DFT results

When Mg at the Al position neighboring Si at the Al position in α-Al2O3 (R-3c, no. 167) (charge +1, spin 1/2, about C1 symmetry, nucleus: Mg with 6 O at 1.93 to 2.33 Å, part of the defect, 2.33 Å from the atom with the most spin) is calculated with r2SCAN on HSE06 geometries, the ²⁵Mg quadrupolar coupling constant CQ is 9.24 MHz and the spin density integrated over the atom's Voronoi cell is 0.003 electrons.